crystal, case, functional, remark, result
Si-site P at the Σ11 symmetric tilt grain boundary with (113) boundary plane and [1-10] tilt axis in fluorite NiSi2, one solute atom per 0.72 nm², DFT-PBEsol, not checked against measurements, segregation energy from a substitutional site in bulk NiSi2 (negative if bound) (most stable site) -0.56 eV
Cl substituting for Si at the coincidence interface of Si-terminated NiSi2(111) with Ti-terminated TiN(111), "substituting on the most open Si site, one solute atom per 0.88 nm², matched at 7:12 surface cells, rotated by 10.9°, TiN strained by -2.8% and -2.8%", DFT-r2SCAN, "not checked against measurements; an idealized interface, with no sites tried inside the TiN", segregation energy from a substitutional site in bulk NiSi2 (negative if bound) -1.50 eV